Simulation summary

MgC2N2 in #215; r²SCAN; density: 1.07 g/cm³; energy above competing phases: 458 meV/atom; cohesive energy: 5.45 eV/atom